Simulation summary

PBEsol on HSE06 geometries run on fully strained In₀.₅Ga₀.₅P epilayer on GaAs(001), mean line of the regular P atoms inside the In0.5Ga0.5P in a stack (remark: one small model of the interface; the alloy is an ordered stand-in) finished: standard deviation over atoms of the initial-state P 2p shift = 0.00 eV